compound, symmetry, system, functional, remark, net magnetization [μB per atom]
MgMnRu2, "R-3m, rhombohedral", -, HSEsol, -, 0.33
AuNi2IO6, "R3, rhombohedral", same cell size and shape as AgNi2IO6, vdW-DF2, "doubtful: the cells may be in different spin or electronic states, so their differences needn't come from the stated change", 0.20
Mn4Fe2GaSn, "Pmmm, orthorhombic", -, LDA (VWN), -, 1.42
Fe2In3, "P-3m1, trigonal", ε_biax = +2% in the (0001) plane, DFT-HSE06, -, 1.08
MnFe4Co2Pd, "I4/mmm, tetragonal", -, DFT-HSE06, -, 2.52
VZr3Se5Te3, P3m1, on the lattice of VPt3Se5Te3, DFT-HSE06, -, 0.14
TaMoCo, I4mm, -, DFT (LDA), -, 0.33
Cr2Ru3Sn, "P4/mmm, tetragonal", -, optB88-vdW+SOC, -, 0.51